First-principles data

Within HSE06 on r2SCAN geometries, MgZnO₂(Pmc21):F_O 3.12%, 1.3×10²¹ cm⁻³ (ordered alloy, periodic array of neutral dopants, site beside 2 Mg and 2 Zn, at the undoped r2SCAN lattice, site symmetry m, no spin-orbit coupling) (remark: not checked against measurements; another form is close in energy, and other methods may prefer it) is found to have a penetration of the Fermi level into the conduction band of the impurity-free host with as many electrons in a uniform positive background of 1.144 eV.